DFT results

1. MgHfN2 (I41/amd): G0W0 with spin-orbit coupling computed band gap 1.88 eV
2. CdZnTeS (R3m, no. 160): HSE06 with spin-orbit coupling computed band gap 1.25 eV